Simulation summary

Task: estimate the PET-OMat, on slabs that it relaxed and DFT didn't result for Li3Rh2In3 in R3m.
Answer: Wulff-averaged surface energy from slabs optimized solely with a machine-learned force field 0.852 J/m², Wulff area fraction of the predominant crystal form, from slabs optimized solely with a machine-learned interatomic potential 33 %, equilibrium crystal shape (ECS) flatness with MLFF-only slab relaxation 1.03, elongation of the equilibrium crystal shape from slabs relaxed only with a machine-learning interatomic potential 1 and ECS sphericity from surface slabs optimised with an ML potential alone 0.94

Task: estimate the r2SCAN result for CrFe2AlB4 in Pmmm.
Answer: volume per atom 8.5 Å3/atom

Q: What does HSE06 give for wurtz-stannite Cu2HgSiS4?
A: The calculated min. direct gap is 1.68 eV.

Q: What does r2SCAN give for a neutral N monovacancy in ordered Hf0.5Ti1.5N in Amm2?
A: The change in total cell magnetization due to one vacancy is 0.00 μB.

Task: estimate the HSE06 result for Ba2ZnP2 in Ibam.
Answer: calculated band gap 1.21 eV

Q: What does r2SCAN give for Pd14AgSb in I4/mmm?
A: The volume per atom is 15.3 Å3/atom.

Task: estimate the r2SCAN result for Ba3In2O6 in I4/mmm.
Answer: hydrogenic donor ionization energy ED 16.3 meV, donor Bohr radius 20.0 angstrom and static dielectric constant for point-charge screening 21.9

Task: estimate the r2SCAN result for the (001) surface of InGaTe in P21/m.
Answer: vacuum work function 3.90 eV

Task: estimate the the study of a defect in HSE06 (with r2SCAN's lattice and size correction) result for Te on Hf's site in Hf3ZrO8 in P-1.
Answer: HSE06 donor charge transition level below the conduction band minimum 3.60 eV and deepest defect level from the nearest band edge (HSE06) 1.94 eV

Q: What does r2SCAN+rVV10 give for BaRhAs in P63/mmc?
A: The density ρ is 6.98 g cm⁻³, the decomposition energy ΔEd (compound minus competing phases) is 138 meV per atom, the cohesive energy (E_coh) is 4.59 eV/atom and the density of states at the Fermi level is 1.05 per eV per atom.

Task: estimate the r2SCAN+rVV10 result for the (111) surface of K2C2O4 in Pbam.
Answer: surface energy 0.34 J/m²

Task: estimate the r2SCAN result for the (201) surface of HoGa6 in P4/nbm.
Answer: vacuum work function 4.25 eV

Task: estimate the r2SCAN result for CoIrBe2(331) in Fm-3m.
Answer: surface energy 2.59 J/m²

Task: estimate the r2SCAN result for TmPt3Ga2(0001) in P63/mmc.
Answer: surface energy 1.35 J/m²

Q: What does r2SCAN+rVV10 give for Ag2Al2Se3S in C2?
A: The bulk modulus B0 is 53 GPa.

Task: estimate the the study of adsorption in HSE06 (starting from r2SCAN's structures) result for MgZr4C3(0001) in R-3m.
Answer: HSE06 adsorption energy of H -1.51 eV, HSE06 adsorption energy of S -3.99 eV and E_ads(H) − E_ads(S) (HSE06) 2.48 eV

Task: estimate the r2SCAN+rVV10 result for a neutral In monovacancy in InTe2Se in P21/m.
Answer: change in total cell magnetization due to one vacancy 0.00 μB

Task: estimate the r2SCAN result for Rh36PtSn23 in R3.
Answer: calculated band gap 0.00 eV

Task: estimate the r2SCAN+rVV10 result for Ca2TiO4(110) in I4/mmm.
Answer: surface energy 1.12 J/m²

Q: What does PBEsol give for Pt3Si in Pnma?
A: The modulus of rigidity is 51 GPa and the E is 142 GPa.

Q: What does r2SCAN give for WFeB(210) in Pnma?
A: The O adsorption energy (r2SCAN) is -1.25 eV.

Q: What does r2SCAN give for LuNi2Ge2(103) in I4/mmm (no spin)?
A: The surface energy is 1.18 J/m².

Task: estimate the the study of a defect (r2SCAN+rVV10, against HSE06's band edges) result for Al in an interstitial position in In2SnS in I-42d.
Answer: energy of formation of the defect with the Fermi energy at the gap centre, in the growth limit that favours it 1.79 eV and ΔEf of the interstitial (EF at mid-gap, μ of the pure element) 0.68 eV

Task: estimate the r2SCAN result for In16As16O in Pm (no spin).
Answer: volume per atom 28.0 Å3/atom

Q: What does an optimally tuned hybrid with spin-orbit coupling give for Li3SbS4 in Pmn21?
A: The calculated band gap is 4.38 eV.

Q: What does vdW-DF3-opt2 give for BiScSe3 in R3m?
A: The net magnetization is 0.00 Bohr magnetons per atom.

Q: What does the study of a defect (r2SCAN+rVV10, against HSE06's band edges) give for a Fe-on-Si substitution in SiSe2 in P21/c?
A: The energy of formation of the defect with the Fermi energy at the gap centre, in the growth limit that favours it is 0.68 eV.

Q: What does r2SCAN, harmonic give for BaAg2Te2 in Pnma?
A: The lowest zone-center optical phonon frequency from r2SCAN (imaginary modes shown as negative) is 7 1/cm, the highest Γ-point phonon frequency without LO-TO splitting (r2SCAN) is 143 1/cm, the softest cell-doubling zone-boundary phonon in r2SCAN (imaginary frequencies given as negative) is 1 1/cm and the highest phonon frequency calculated with r2SCAN is 143 1/cm.

Task: estimate the DD-RSH-CAM with spin-orbit coupling result for BiIn2AsS6 in P21.
Answer: calculated minimum direct energy gap less the fundamental gap with the dielectric-dependent range-separated hybrid DD-RSH-CAM 0.64 eV

Task: estimate the r2SCAN+rVV10 result for N6S5(001) in C2/c.
Answer: surface energy 0.19 J/m²

Q: What does r2SCAN+rVV10 give for Bi4Cu4Se9 in Pnma?
A: The modulus of rigidity is 19 GPa and the E is 52 GPa.

Task: estimate the r2SCAN result for Ba2Bi3(011) in Immm.
Answer: non-dissociative N2 adsorption energy with the r2SCAN functional -0.19 eV